First-principles data

Compound	Symmetry	Case	Method	Remark	Result
otherwise H-covered Ge(110)	-	gain peak (mostly the Ge-H stretch of GeH bonded to four Ge) in the infrared difference spectrum (after less before, reacting groups only, field normal to the surface, 20 cm-1 line width) of the step GeH3* → GeH* + H2(g) (at two bonded surface atoms (Ge-GeH3 and Ge-H)), 1.4 nm² cell	r²SCAN+rVV10	not checked against measurements; the product may have lower forms	IR band strength gained per cell, quoted for a single line with the same peak height 3.3 km/mol
clean α-Al2O3(0001) surface	-	Cl atom (bonded to W; Cl-W 2.27 Å) of intact adsorbed WOCl4, adsorbed at an areal density of 0.73/nm²	r²SCAN ΔSCF on r²SCAN+rVV10 geometries	its lab check passed, but had no case like this; partly dissociated, with a bond stretched by over 18%; at best metastable, as a reacted form is lower; a bond of the surface opens; less sure, as electrons probably drifted into a level that the hole pulls down	EB(Cl 2p3/2) (adsorbate-free surface E_vac = 0, calibrated to one experimental line) 204.78 eV
TiB2	P6/mmm, No. 191	Zn_i diffusion	r²SCAN	not checked against measurements	migration barrier within the (001) plane 1.88 eV; migration barrier in all three dimensions 2.43 eV; ΔE (true interstitial − most stable form, on a host atom's site) 1.71 eV; interstitial migration energy Em along a path that never takes a substitutional site 0.16 eV
F-43m BAs containing 5.7×10²⁰ cm⁻³ of Se_As defects (1.56% of As sites)	-	periodic neutral impurities, r2SCAN lattice of the undoped host, spin-orbit coupling neglected	r²SCAN	the same calculation in HSE06 missed its lab check	calculated electron-induced band gap change in the pristine host (jellium model, equal carrier density) -0.005 eV; electron optical effective mass (undoped host, same electron concentration, jellium background) 0.330 m0; unscreened plasma energy Ep of the undoped host with an equal conduction-electron density on a uniform positive background 1.54 eV
tetragonal TiSrO3	-	defect pair of substitutional Mg on the Ti site and substitutional F on the O site, charge 0, spin 1/2, on the O site with 4 Sr and 2 Ti at a mean 2.49 Å, about C1 symmetry, nucleus: Sr with 11 O at 2.61 to 2.92 Å and 1 F at 2.97 Å, 2.72 Å from the atom with the most spin	r²SCAN on HSE06 geometries	this charge is never the stable one; some of the distortion may be the host's own	CQ(⁸⁷Sr) -10.9 MHz; spin density integrated over the atom's Voronoi cell -0.002 electrons
reaction SiHC(CH3)(NCH3)2* → Me-amd* + SiH* on Ni/Si-terminated NiSi(010) (axes b < a < c)	-	Me-amd: N,N'-dimethylacetamidinate	optB88-vdW//rev-vdW-DF2	not checked against measurements	ΔE of reaction with adsorbates at infinite separation -0.99 eV
Ni2Al3	P-3m1	Be on Ni's site, rich limits set by the pure elements or spontaneous vacancies, ignoring other compounds	RPBE on r²SCAN geometries	not checked against measurements	defect formation energy of dissolved Be, Ni-rich chemical potentials, bulk Be reference 1.32 eV; defect formation energy of dissolved Be, Al-rich chemical potentials, bulk Be reference -0.16 eV
(100)-oriented β-ZrF4 surface	-	ligand transfer F* + Ga(NMe2)3 → NMe2* + GaF(NMe2)2, which hands NMe2 to a top Zr atom (originally bonded to 6 F), 1.54 nm^2 surface supercell	r²SCAN+rVV10	-	N-Zr distance of the newly formed bond in the product 1.97 angstrom
diamond cubic Si	Fd-3m, No. 227	defect pair of a native Si interstitial and substitutional Bi, lowest-energy structure taken separately for each charge	HSE	-	CTL (+1/0) referenced to the valence band edge, cell volume changed hydrostatically by -1.5% 0.618 eV; CTL (+1/0) referenced to the valence band edge, cell volume changed hydrostatically by +1.5% 0.609 eV; charge transition level ε(+1/0) relative to the VBM at -2% biaxial strain in the (001) plane, most favorable defect orientation 0.090 eV; charge transition level ε(+1/0) relative to the VBM at +2% biaxial strain in the (001) plane, most favorable defect orientation 0.213 eV; ε(+1/0) − E_VBM for the lowest-energy orientation under [110] uniaxial stress at -1% strain 0.467 eV; ε(+1/0) − E_VBM for the lowest-energy orientation under [110] uniaxial stress at +1% strain 0.502 eV
O substituting for N at the Σ5 (210)[001] symmetric tilt grain boundary in rock-salt TiN	-	optimal segregation site, A = 0.80 nm² per solute atom	r²SCAN	-	distance between the oxygen solute and its closest titanium neighbor 2.04 angstrom; atoms-in-molecules (AIM) charge of the O solute atom -1.43 e; atomic volume of the O solute (Voronoi) 12.6 Å^3
wurtzite ZnO	P63mc	Ag on Zn's site next to Li on Zn's site, charge 0, spin 1, about Cs symmetry, nucleus: Li with 4 O at 1.94 to 2.05 Å, part of the defect, 3.36 Å from the atom with the most spin	DD-PBE0 on HSE06 geometries	-	contact hyperfine coupling to the lithium-7 nucleus -0.64 MHz; anisotropic ⁷Li hyperfine constant b (A∥ = a + 2b) 0.92 MHz; CQ(⁷Li) -0.10 MHz; spin density integrated over the atom's Voronoi cell -0.001 electrons
elementary step cyclo[CCH(O)CH2CH2CCHCH2CH2]* + O* -> cyclo[CCCH2CH2CCH(O)CH2CH2]* + OH* on the Ir(100) surface	-	-	optB88-vdW//rev-vdW-DF2	not checked against measurements	ΔE of reaction with adsorbates at infinite separation -0.45 eV